DFT results

Ru(0001) slab with an ordered (2×2) overlayer of O adatoms in threefold hcp positions (¼ monolayer), C atom (bonded to 3 H and C; one of 3 alike) of intact adsorbed tBuOH, coverage 0.99 per nm²
functional: r²SCAN ΔSCF on r²SCAN+rVV10 geometries
remark: not checked against measurements
initial-state part of the C 1s shift (relative to C bonded to 3 H and C in gaseous tBuOH, after adding the adsorbate-free surface's work function): 1.06 eV